Crystal	Symmetry	System	Theory	Remark	Result	experiment
monoclinic Ta₂PdS₆	C2/m	freestanding sheet, layer count 1	PBE+D3(BJ)	-	enthalpy of formation -0.86 eV atom⁻¹	-
hexagonal tungsten mononitride (WN)	P6₃mc	(101̄0) face, 10.0 Å thick film	GGA-PBE	doubtful: it includes the strain energy of another functional's geometry	surface energy 1.02 J m⁻²	-
monoclinic Zr₂CN	C2/m	-	PET-OMat-S (machine-learned potential)	-	enthalpy of formation -1.42 eV atom⁻¹	-
zinc-blende CdTe	F-43m	-	HSE	-	calculated minimum direct energy gap 1.659 eV	band gap = 1.45 eV (cubic)
quartz (silicon dioxide)	P3₁21	(0001) face, 10.9 Å thick film	GGA-PBEsol	-	average nearest-neighbor distance ⟨dNN⟩ 1.599 Å; separation of the film's two opposite outermost atomic planes 10.00 Å; minimum interatomic distance 1.525 Å	-
rhombohedral Be₃HgS₂Se₂	R3m	(112̄0) face, 9.1 Å thick film	GGA-PBEsol	-	E_vac − E_CBM 3.93 eV	-
rhombohedral InGaSeTe	R3m	freestanding sheet, N = 2 layers	PBE+D3(BJ)	-	calculated band-gap energy 1.02 eV	-
trigonal rubidium hexafluorostannate(IV) (Rb₂SnF₆)	P3̄m1	(101̄0) face, 16.1 Å thick film	GGA-PBEsol	doubtful: it includes the strain energy of another functional's geometry	surface energy 0.24 J m⁻²	-